Relaxed structures from a DFT study of Pt on Ga's site in GaP (F-43m)

They can include metastable forms and reference structures, such as a clean host or a free molecule. Learned potentials proposed many of the starting structures, and made any amorphous part.

A periodic cell (Ga127P128Pt, charge +1, net moment 2 μB), relaxed in r2SCAN:
256
Lattice="-10.9039 10.9039 10.9039 10.9039 -10.9039 10.9039 10.9039 10.9039 -10.9039" pbc="T T T"
P 12.181 9.531 -9.531
Ga 8.213 10.895 -8.178
Ga 10.881 8.138 -8.138
P 6.818 6.812 -6.812
P 12.271 6.795 -6.795
P 9.544 9.534 -6.796
P 6.835 12.269 -6.822
Ga 5.449 5.45 -5.45
Ga 5.463 10.899 -5.457
Ga 10.897 5.436 -5.436
Ga 8.172 8.169 -5.437
Ga 13.625 8.176 -5.443
P 6.807 4.085 -4.085
P 12.27 4.08 -4.08
P 4.089 6.818 -4.091
P 9.539 6.808 -4.08
P 6.816 9.54 -4.083
P 12.266 9.538 -4.08
P 4.097 12.265 -4.096
Ga 5.441 2.723 -2.723
Ga 10.901 2.72 -2.72
Ga 16.371 2.723 -2.723
Ga 8.172 5.445 -2.719
Ga 13.633 5.447 -2.722
Ga 5.449 8.177 -2.723
Ga 10.903 8.172 -2.719
Ga 8.178 10.903 -2.72
Ga 5.454 13.627 -2.726
P 6.803 1.361 -1.361
P 12.27 1.36 -1.36
P 17.748 1.356 -1.356
P 4.068 4.081 -1.366
P 9.537 4.083 -1.36
P 15.004 4.082 -1.361
P 6.806 6.808 -1.361
P 12.269 6.808 -1.36
P 4.088 9.543 -1.363
P 9.539 9.537 -1.36
P 6.814 12.267 -1.361
P 4.087 14.988 -1.363
Pt 0.001 0 0.001
Ga 5.436 0 0
Ga 10.903 0 0
Ga 16.37 -0.001 0.001
Ga 2.689 2.726 0.007
Ga 8.171 2.722 0
Ga 13.635 2.722 0
Ga 5.44 5.447 0.005
Ga 10.903 5.445 0
Ga 0 5.469 0
Ga 2.725 8.184 0.001
Ga 8.174 8.172 0.002
Ga 13.634 8.172 -0.001
Ga -0.001 10.904 0
Ga 5.451 10.904 0
Ga 2.725 13.624 0
Ga -0.001 16.339 0
Ga 5.438 16.363 -0.005
Ga 2.687 19.085 -0.01
P 6.803 -1.36 1.361
P 12.27 -1.361 1.361
P 17.748 -1.358 1.358
P -1.281 1.369 1.375
P 4.059 1.358 1.356
P 9.537 1.36 1.361
P 15.003 1.36 1.361
P 1.359 4.108 1.37
P 6.804 4.083 1.362
P 12.27 4.083 1.36
P -1.363 6.824 1.366
P 4.087 6.82 1.364
P 9.538 6.808 1.36
P 1.364 9.544 1.368
P 6.815 9.541 1.361
P 12.268 9.536 1.36
P -1.365 12.264 1.367
P 4.088 12.265 1.364
P 1.362 14.984 1.366
P 6.805 15.001 1.362
P -1.36 17.7 1.37
P 4.065 17.729 1.365
Ga 5.44 -2.722 2.722
Ga 10.902 -2.72 2.72
Ga 16.371 -2.724 2.724
Ga 2.687 0.01 2.723
Ga 8.171 0 2.722
Ga 13.635 0 2.723
Ga 5.436 2.724 2.723
Ga 10.905 2.72 2.72
Ga 16.366 2.722 2.723
Ga 8.174 5.447 2.723
Ga 13.635 5.445 2.72
Ga -2.722 5.461 2.729
Ga 2.73 5.466 2.735
Ga 0 8.185 2.732
Ga 5.454 8.181 2.727
Ga 10.903 8.172 2.719
Ga -2.73 10.902 2.732
Ga 2.73 10.905 2.732
Ga 8.178 10.905 2.72
Ga 0 13.623 2.732
Ga 5.449 13.63 2.723
Ga -2.732 16.341 2.735
Ga 2.721 16.347 2.728
Ga 0.021 2.767 2.766
P 6.806 -4.085 4.085
P 12.27 -4.08 4.081
P 4.065 -1.365 4.079
P 9.537 -1.36 4.084
P 15.003 -1.362 4.083
P 1.357 1.37 4.108
P 6.803 1.362 4.083
P 12.269 1.36 4.084
P -1.369 4.109 4.109
P 4.085 4.091 4.091
P 9.537 4.08 4.08
P 15 4.085 4.085
P -4.09 6.818 4.091
P 1.364 6.824 4.096
P 6.814 6.813 4.086
P 12.268 6.808 4.08
P -1.366 9.544 4.096
P 4.098 9.542 4.097
P 9.541 9.538 4.08
P -4.098 12.265 4.096
P 1.365 12.264 4.096
P 6.816 12.267 4.084
P -1.365 14.984 4.096
P 4.089 14.99 4.091
Ga 10.897 -5.437 5.437
Ga 8.171 -2.72 5.445
Ga 13.633 -2.723 5.447
Ga 5.438 0.005 5.445
Ga 10.903 0 5.446
Ga 8.173 2.722 5.447
Ga 13.635 2.719 5.445
Ga 10.91 5.436 5.437
Ga 8.182 8.175 5.443
Ga 13.634 8.169 5.438
Ga 5.449 -5.45 5.45
Ga -0.001 0 5.469
Ga -2.723 2.728 5.461
Ga 2.73 2.735 5.466
Ga -5.45 5.45 5.45
Ga 0.006 5.467 5.468
Ga 5.454 5.454 5.454
Ga -2.73 8.181 5.457
Ga 2.732 8.184 5.459
Ga -0.001 10.904 5.459
Ga 5.465 10.909 5.459
Ga -2.732 13.623 5.459
Ga 2.73 13.626 5.457
P 6.818 -6.813 6.813
P 12.272 -6.795 6.795
P 4.089 -4.091 6.818
P 9.539 -4.081 6.808
P 6.805 -1.362 6.807
P 12.269 -1.36 6.808
P -1.363 1.366 6.824
P 4.087 1.363 6.82
P 9.538 1.36 6.808
P -4.091 4.091 6.818
P 1.364 4.096 6.824
P 6.813 4.086 6.813
P 12.268 4.08 6.808
P -1.367 6.824 6.824
P 4.096 6.819 6.819
P 9.535 6.795 6.795
P 14.989 6.812 6.813
P -4.1 9.542 6.821
P 1.366 9.544 6.821
P 6.838 9.538 6.825
P 12.262 9.534 6.796
P -1.367 12.264 6.821
P 4.1 12.265 6.822
Ga 10.883 -8.138 8.138
Ga 10.925 8.138 8.138
Ga 8.173 -5.438 8.17
Ga 13.626 -5.443 8.176
Ga 5.449 -2.723 8.177
Ga 10.903 -2.719 8.172
Ga 2.725 0.001 8.184
Ga 8.173 0.001 8.172
Ga 13.633 -0.001 8.173
Ga -0.001 2.732 8.185
Ga 5.454 2.726 8.181
Ga 10.903 2.719 8.172
Ga 8.181 5.443 8.176
Ga 13.634 5.438 8.169
Ga -2.731 5.457 8.182
Ga 2.731 5.459 8.185
Ga -5.468 8.181 8.18
Ga 0.001 8.184 8.184
Ga 5.462 8.181 8.182
Ga -2.733 10.903 8.182
Ga 2.732 10.904 8.182
Ga 8.216 10.913 8.181
P 12.186 -9.531 9.531
P 9.546 -6.797 9.534
P 6.816 -4.084 9.541
P 12.266 -4.08 9.538
P 4.088 -1.364 9.543
P 9.539 -1.36 9.537
P 1.363 1.367 9.544
P 6.814 1.361 9.54
P 12.267 1.36 9.537
P -1.366 4.096 9.544
P 4.097 4.096 9.542
P 9.541 4.08 9.538
P -4.101 6.821 9.542
P 1.366 6.82 9.544
P 6.835 6.822 9.539
P 12.261 6.796 9.534
P -6.845 9.548 9.546
P -1.367 9.543 9.544
P 4.099 9.543 9.544
P 9.623 9.529 9.535
Ga 8.216 -8.181 10.896
Ga 5.465 -5.459 10.899
Ga 8.178 -2.72 10.903
Ga 0 0 10.904
Ga 5.451 0 10.904
Ga -2.731 2.732 10.903
Ga 2.729 2.731 10.905
Ga 8.178 2.72 10.905
Ga -0.001 5.458 10.904
Ga 5.463 5.457 10.909
Ga -2.733 8.182 10.904
Ga 2.732 8.181 10.904
Ga 8.213 8.178 10.913
P 6.838 -6.825 12.27
P 4.098 -4.097 12.265
P 6.815 -1.361 12.267
P -1.365 1.367 12.264
P 4.088 1.363 12.265
P 1.365 4.096 12.264
P 6.816 4.083 12.268
P -1.367 6.82 12.264
P 4.099 6.821 12.266
Ga 5.454 -2.727 13.627
Ga 2.725 -0.001 13.624
Ga -0.001 2.732 13.623
Ga 5.449 2.723 13.631
Ga -2.733 5.459 13.624
Ga 2.729 5.457 13.627
P 4.087 -1.364 14.987
P 1.362 1.366 14.984
P -1.365 4.096 14.984
P 4.089 4.091 14.99
Ga 0 0 16.339
Ga -2.731 2.734 16.342
Ga 2.722 2.728 16.347
Ga 5.44 -0.005 16.361
P -1.358 1.37 17.701
P 4.068 1.366 17.726
Ga 2.689 -0.007 19.082

A periodic cell (Ga127P128Pt, charge +1, net moment 2 μB), relaxed in HSE06:
256
Lattice="-10.9302 10.9302 10.9302 10.9302 -10.9302 10.9302 10.9302 10.9302 -10.9302" pbc="T T T"
P 12.204 9.554 -9.553
Ga 10.898 8.153 -8.152
Ga 8.235 10.916 -8.197
P 6.834 6.828 -6.828
P 12.301 6.813 -6.812
P 9.567 9.556 -6.808
P 6.856 12.298 -6.843
Ga 5.462 5.463 -5.463
Ga 13.658 8.196 -5.456
Ga 5.478 10.925 -5.472
Ga 10.923 5.45 -5.45
Ga 8.19 8.187 -5.448
P 6.822 4.094 -4.094
P 12.3 4.09 -4.09
P 4.098 6.834 -4.1
P 9.561 6.824 -4.089
P 6.831 9.563 -4.092
P 12.296 9.561 -4.089
P 4.108 12.295 -4.107
Ga 5.453 2.728 -2.728
Ga 10.928 2.727 -2.727
Ga 16.411 2.731 -2.731
Ga 8.19 5.457 -2.726
Ga 13.667 5.46 -2.729
Ga 5.461 8.197 -2.729
Ga 10.929 8.191 -2.725
Ga 8.198 10.929 -2.725
Ga 5.468 13.659 -2.733
P 6.819 1.364 -1.364
P 12.3 1.364 -1.364
P 17.791 1.36 -1.36
P 4.073 4.087 -1.368
P 9.56 4.093 -1.363
P 15.04 4.092 -1.365
P 6.821 6.823 -1.364
P 12.299 6.824 -1.363
P 4.098 9.566 -1.366
P 9.562 9.559 -1.363
P 6.831 12.297 -1.364
P 4.098 15.023 -1.367
Pt 0 0 0
Ga 5.45 0 0
Ga 10.93 0 0
Ga 16.41 0 0
Ga 2.693 2.732 0.014
Ga 8.191 2.729 0.001
Ga 13.669 2.729 0
Ga 0 5.485 0
Ga 5.451 5.457 0.005
Ga 10.93 5.458 0
Ga 2.731 8.205 0.001
Ga 8.192 8.191 0.001
Ga 13.667 8.191 -0.001
Ga -0.001 10.93 0
Ga 5.465 10.93 0
Ga 2.731 13.656 -0.001
Ga -0.001 16.375 0
Ga 5.45 16.403 -0.004
Ga 2.693 19.129 -0.014
P 6.819 -1.364 1.364
P 12.3 -1.364 1.364
P 17.791 -1.361 1.361
P -1.275 1.375 1.377
P 4.068 1.36 1.36
P 9.56 1.364 1.364
P 15.04 1.364 1.364
P 1.362 4.121 1.374
P 6.819 4.092 1.365
P 12.299 4.093 1.364
P -1.366 6.841 1.369
P 4.098 6.837 1.367
P 9.561 6.824 1.364
P 1.367 9.567 1.371
P 6.831 9.563 1.364
P 12.297 9.559 1.363
P -1.368 12.293 1.371
P 4.098 12.294 1.367
P 1.365 15.019 1.369
P 6.82 15.038 1.365
P -1.364 17.739 1.374
P 4.073 17.773 1.368
Ga 5.453 -2.728 2.728
Ga 10.928 -2.727 2.727
Ga 16.41 -2.731 2.731
Ga 2.694 0.014 2.733
Ga 8.191 0.001 2.729
Ga 13.669 -0.001 2.729
Ga 5.449 2.731 2.731
Ga 10.931 2.727 2.727
Ga 16.407 2.728 2.728
Ga -2.728 5.474 2.735
Ga 2.739 5.482 2.743
Ga 8.193 5.46 2.729
Ga 13.669 5.457 2.726
Ga 0 8.205 2.739
Ga 5.468 8.201 2.734
Ga 10.93 8.191 2.725
Ga -2.738 10.929 2.739
Ga 2.737 10.931 2.739
Ga 8.198 10.931 2.726
Ga -0.001 13.655 2.739
Ga 5.461 13.664 2.729
Ga -2.74 16.379 2.743
Ga 2.727 16.386 2.735
Ga 0.031 2.777 2.778
P 6.822 -4.094 4.094
P 12.3 -4.091 4.091
P 4.073 -1.368 4.088
P 9.56 -1.363 4.093
P 15.04 -1.365 4.093
P 1.362 1.374 4.122
P 6.819 1.365 4.093
P 12.299 1.363 4.093
P -1.371 4.117 4.118
P 4.095 4.102 4.102
P 9.56 4.091 4.091
P 15.038 4.094 4.094
P -4.099 6.833 4.1
P 1.368 6.841 4.107
P 6.831 6.83 4.097
P 12.298 6.824 4.089
P -1.37 9.567 4.106
P 4.109 9.566 4.108
P 9.564 9.561 4.089
P -4.11 12.295 4.108
P 1.369 12.294 4.106
P 6.831 12.297 4.093
P -1.369 15.019 4.107
P 4.098 15.027 4.1
Ga 10.923 -5.45 5.45
Ga 13.669 8.187 5.449
Ga 5.462 -5.463 5.463
Ga 8.191 -2.726 5.457
Ga 13.666 -2.729 5.46
Ga -0.001 0 5.486
Ga 5.451 0.004 5.458
Ga 10.93 0 5.459
Ga -2.728 2.734 5.474
Ga 2.739 2.743 5.482
Ga 8.193 2.729 5.46
Ga 13.669 2.726 5.457
Ga 10.937 5.45 5.45
Ga -5.463 5.463 5.463
Ga 0.007 5.48 5.481
Ga 5.468 5.467 5.468
Ga -2.737 8.201 5.47
Ga 2.739 8.204 5.473
Ga 8.202 8.196 5.456
Ga -0.001 10.93 5.472
Ga 5.479 10.935 5.473
Ga -2.74 13.656 5.473
Ga 2.736 13.659 5.47
P 6.834 -6.828 6.828
P 12.301 -6.812 6.812
P 4.098 -4.1 6.834
P 9.561 -4.089 6.824
P 6.821 -1.365 6.823
P 12.299 -1.363 6.824
P -1.367 1.369 6.842
P 4.098 1.367 6.838
P 9.561 1.363 6.824
P -4.1 4.1 6.834
P 1.368 4.106 6.841
P 6.831 4.097 6.83
P 12.298 4.089 6.824
P -1.37 6.84 6.84
P 4.107 6.836 6.836
P 9.559 6.813 6.813
P 15.025 6.828 6.828
P -4.111 9.565 6.838
P 1.369 9.567 6.837
P 6.856 9.562 6.843
P 12.293 9.556 6.809
P -1.37 12.294 6.837
P 4.11 12.295 6.838
Ga 10.898 -8.152 8.152
Ga 13.658 -5.456 8.196
Ga 8.19 -5.449 8.188
Ga 5.461 -2.729 8.197
Ga 10.929 -2.725 8.192
Ga 2.731 0.001 8.205
Ga 8.193 0.001 8.191
Ga 13.667 -0.001 8.191
Ga 0 2.739 8.206
Ga 5.468 2.733 8.201
Ga 10.93 2.725 8.192
Ga 13.669 5.449 8.188
Ga -2.737 5.47 8.201
Ga 2.739 5.473 8.205
Ga 8.202 5.456 8.196
Ga -5.481 8.199 8.199
Ga 0.001 8.203 8.204
Ga 5.476 8.202 8.202
Ga 10.961 8.153 8.153
Ga -2.739 10.929 8.202
Ga 2.738 10.931 8.202
Ga 8.236 10.944 8.198
P 12.204 -9.553 9.553
P 9.567 -6.809 9.556
P 6.832 -4.093 9.564
P 12.296 -4.089 9.561
P 4.098 -1.367 9.566
P 9.562 -1.363 9.559
P 1.367 1.371 9.568
P 6.831 1.364 9.564
P 12.297 1.363 9.559
P -1.37 4.106 9.567
P 4.109 4.107 9.566
P 9.564 4.089 9.561
P -4.111 6.838 9.565
P 1.369 6.837 9.567
P 6.856 6.843 9.562
P 12.292 6.809 9.557
P -6.862 9.57 9.57
P -1.371 9.566 9.566
P 4.11 9.566 9.567
P 9.655 9.554 9.554
Ga 8.236 -8.199 10.916
Ga 5.479 -5.473 10.926
Ga 8.198 -2.726 10.929
Ga -0.001 0 10.93
Ga 5.465 0 10.93
Ga -2.738 2.739 10.93
Ga 2.737 2.739 10.931
Ga 8.198 2.725 10.932
Ga -0.001 5.472 10.93
Ga 5.478 5.472 10.935
Ga -2.739 8.202 10.93
Ga 2.738 8.201 10.931
Ga 8.235 8.198 10.944
P 6.857 -6.844 12.298
P 4.109 -4.108 12.295
P 6.831 -1.364 12.297
P -1.368 1.371 12.293
P 4.098 1.367 12.294
P 1.369 4.106 12.294
P 6.831 4.092 12.297
P -1.37 6.837 12.294
P 4.11 6.838 12.295
Ga 5.468 -2.734 13.659
Ga 2.731 -0.001 13.656
Ga -0.001 2.739 13.655
Ga 5.461 2.729 13.664
Ga -2.74 5.473 13.656
Ga 2.736 5.47 13.66
P 4.098 -1.367 15.023
P 1.366 1.369 15.019
P -1.369 4.107 15.02
P 4.098 4.1 15.027
Ga 0 0 16.375
Ga 5.451 -0.005 16.403
Ga -2.74 2.743 16.379
Ga 2.727 2.734 16.386
P -1.363 1.374 17.739
P 4.073 1.368 17.773
Ga 2.694 -0.014 19.128

A periodic cell (Ga127P128Pt, charge +1), relaxed in HSE06:
256
Lattice="-10.9302 10.9302 10.9302 10.9302 -10.9302 10.9302 10.9302 10.9302 -10.9302" pbc="T T T"
Ga 10.927 8.273 -8.273
P 12.296 6.883 -6.883
P 9.557 9.581 -6.859
Ga 5.462 5.462 -5.462
Ga 10.926 5.499 -5.499
Ga 8.194 8.203 -5.479
Ga 8.196 13.652 -5.476
P 6.843 4.104 -4.104
P 12.289 4.124 -4.124
P 17.752 4.096 -4.096
P 4.095 6.823 -4.093
P 9.565 6.846 -4.113
P 6.828 9.564 -4.106
P 9.563 12.291 -4.109
P 6.834 15.023 -4.107
Ga 16.349 2.75 -2.75
Ga 5.491 2.734 -2.734
Ga 10.929 2.748 -2.748
Ga 2.733 5.454 -2.722
Ga 8.205 5.474 -2.739
Ga 13.648 5.48 -2.743
Ga 5.464 8.195 -2.733
Ga 10.928 8.208 -2.739
Ga 2.729 10.929 -2.726
Ga 8.194 10.93 -2.737
Ga 5.465 13.663 -2.735
Ga 2.735 16.409 -2.728
P 6.86 1.371 -1.371
P 12.286 1.374 -1.374
P 17.691 1.376 -1.376
P 4.125 4.1 -1.37
P 9.571 4.111 -1.372
P 15.003 4.112 -1.37
P 1.366 6.821 -1.361
P 6.839 6.836 -1.369
P 12.291 6.844 -1.37
P 4.1 9.561 -1.366
P 9.562 9.569 -1.37
P 1.367 12.3 -1.361
P 6.829 12.296 -1.369
P 4.101 15.036 -1.366
P 1.455 1.276 -1.277
P 1.372 17.789 -1.349
Pt -0.001 0.001 0.002
Ga 5.515 0 0
Ga 10.93 0 0
Ga 16.344 0 0
Ga 2.805 2.734 0.028
Ga 8.216 2.741 0.001
Ga 13.643 2.741 -0.001
Ga 19.053 2.735 -0.028
Ga -0.001 5.452 0
Ga 5.483 5.471 0.007
Ga 10.93 5.478 0
Ga 16.376 5.472 -0.007
Ga 2.735 8.193 0
Ga 8.2 8.204 0.002
Ga -0.001 10.93 0
Ga 5.465 10.93 0
Ga 2.735 13.668 0
Ga 8.2 13.656 -0.002
Ga -0.001 16.409 0
P 1.456 -1.278 1.276
P 20.402 1.278 1.277
P 1.372 4.071 1.349
P 6.86 -1.371 1.371
P 12.286 -1.374 1.374
P 17.691 -1.376 1.376
P 4.168 1.376 1.376
P 9.573 1.374 1.374
P 14.999 1.371 1.371
P 6.856 4.111 1.37
P 12.288 4.111 1.372
P 17.734 4.101 1.371
P 4.101 6.824 1.366
P 9.568 6.844 1.37
P 15.02 6.837 1.37
P 1.367 9.561 1.361
P 6.829 9.564 1.369
P 4.1 12.299 1.366
P 9.562 12.291 1.37
P 1.366 15.039 1.361
Ga 5.492 -2.734 2.734
Ga 10.929 -2.748 2.748
Ga 2.805 0.028 2.735
Ga 8.216 0.001 2.741
Ga 13.643 -0.001 2.741
Ga 19.053 -0.028 2.735
Ga 0.002 2.658 2.658
Ga 10.93 2.748 2.748
Ga 16.368 2.734 2.734
Ga 2.735 5.451 2.728
Ga 8.211 5.48 2.743
Ga 13.654 5.474 2.74
Ga 0.001 8.191 2.722
Ga 5.465 8.197 2.735
Ga 10.931 8.208 2.739
Ga 2.729 10.932 2.726
Ga 8.194 10.93 2.737
Ga -0.002 13.669 2.722
Ga 5.464 13.665 2.733
Ga 2.733 16.406 2.722
Ga 16.349 -2.75 2.75
Ga 5.51 2.75 2.75
P -1.367 4.047 4.047
P 6.843 -4.105 4.105
P 12.289 -4.124 4.124
P 17.752 -4.096 4.096
P 4.125 -1.371 4.101
P 9.571 -1.372 4.111
P 15.003 -1.37 4.112
P 1.372 1.349 4.071
P 6.856 1.37 4.112
P 12.288 1.372 4.111
P 17.734 1.371 4.101
P 4.108 4.096 4.096
P 9.57 4.124 4.124
P 15.016 4.105 4.105
P 1.364 6.817 4.085
P 6.834 6.837 4.108
P 12.294 6.846 4.113
P -1.362 9.56 4.087
P 4.09 9.561 4.094
P 9.563 9.569 4.109
P -4.091 12.3 4.094
P 1.361 12.3 4.087
P 6.828 12.296 4.106
P -1.365 15.043 4.085
P 4.095 15.038 4.093
Ga 0.003 5.431 5.431
Ga -2.719 8.187 5.45
Ga 2.718 13.673 5.45
Ga 5.462 -5.462 5.462
Ga 10.926 -5.499 5.499
Ga 2.733 -2.722 5.455
Ga 8.205 -2.74 5.474
Ga 13.648 -2.743 5.48
Ga -0.001 0 5.452
Ga 5.483 0.007 5.472
Ga 10.93 0 5.478
Ga 16.376 -0.007 5.472
Ga 2.735 2.727 5.451
Ga 8.211 2.743 5.48
Ga 13.654 2.739 5.474
Ga -5.464 5.462 5.462
Ga 5.467 5.468 5.468
Ga 10.933 5.499 5.499
Ga 2.724 8.191 5.456
Ga 8.196 8.209 5.476
Ga -5.447 10.924 5.458
Ga -0.001 10.93 5.453
Ga 5.446 10.937 5.459
Ga -2.725 13.67 5.456
Ga 8.194 13.658 5.479
P 4.095 -4.093 6.823
P 9.565 -4.113 6.846
P 1.366 -1.361 6.821
P 6.839 -1.37 6.836
P 12.291 -1.37 6.844
P 4.101 1.366 6.824
P 9.568 1.37 6.844
P 15.02 1.369 6.837
P 1.364 4.084 6.818
P 6.835 4.108 6.837
P 12.294 4.113 6.846
P -6.822 6.834 6.834
P -1.36 6.806 6.806
P 4.086 6.826 6.826
P -4.074 9.56 6.819
P 1.358 9.558 6.82
P 6.804 9.56 6.83
P -6.805 12.301 6.829
P -1.359 12.302 6.82
P 4.073 12.3 6.819
P 12.296 -6.883 6.883
P 9.564 6.883 6.883
P 9.557 12.28 6.859
Ga 8.194 -5.479 8.203
Ga 5.464 -2.733 8.195
Ga 10.928 -2.739 8.208
Ga 2.735 0 8.193
Ga 8.2 0.002 8.204
Ga 0.001 2.722 8.191
Ga 5.465 2.735 8.197
Ga 10.931 2.739 8.208
Ga -2.719 5.45 8.188
Ga 2.724 5.456 8.191
Ga 8.196 5.476 8.209
Ga -5.42 8.18 8.18
Ga 0 8.182 8.182
Ga 5.438 8.196 8.196
Ga -8.125 10.902 8.195
Ga -2.714 10.929 8.189
Ga 2.713 10.931 8.189
Ga 8.124 10.959 8.196
Ga 10.926 -8.273 8.273
Ga 10.933 8.273 8.273
P 9.557 -6.859 9.581
P 6.828 -4.106 9.564
P 4.1 -1.366 9.562
P 9.562 -1.37 9.569
P 1.367 1.361 9.561
P 6.829 1.369 9.564
P -1.362 4.087 9.56
P 4.09 4.094 9.561
P 9.563 4.109 9.57
P -4.074 6.819 9.561
P 1.358 6.82 9.558
P 6.805 6.83 9.56
P -6.762 9.554 9.554
P -1.357 9.556 9.556
P 4.069 9.559 9.559
P 9.475 9.654 9.654
Ga 2.729 -2.726 10.929
Ga 8.194 -2.737 10.93
Ga -0.001 0 10.93
Ga 5.465 0 10.93
Ga 2.729 2.726 10.932
Ga 8.194 2.737 10.93
Ga -5.447 5.458 10.924
Ga -0.001 5.453 10.93
Ga 5.446 5.459 10.937
Ga -8.124 8.195 10.902
Ga -2.714 8.189 10.93
Ga 2.713 8.189 10.931
Ga 8.124 8.196 10.959
P 9.563 -4.109 12.291
P 1.367 -1.361 12.3
P 6.829 -1.369 12.296
P 4.1 1.366 12.299
P 9.562 1.37 12.292
P -4.091 4.094 12.3
P 1.361 4.087 12.3
P 6.829 4.106 12.297
P -6.805 6.829 12.301
P -1.359 6.82 12.302
P 4.073 6.819 12.3
P 9.557 6.859 12.28
Ga 8.196 -5.476 13.652
Ga 5.465 -2.735 13.663
Ga 2.735 0 13.668
Ga 8.2 -0.002 13.656
Ga -0.002 2.722 13.669
Ga 5.464 2.733 13.665
Ga 2.718 5.45 13.673
Ga -2.725 5.456 13.67
Ga 8.194 5.479 13.658
P 6.834 -4.108 15.023
P 4.101 -1.366 15.036
P 1.366 1.361 15.04
P -1.365 4.084 15.043
P 4.095 4.093 15.038
Ga 2.735 -2.728 16.409
Ga -0.001 0 16.409
Ga 2.733 2.722 16.406
P 1.372 -1.349 17.789
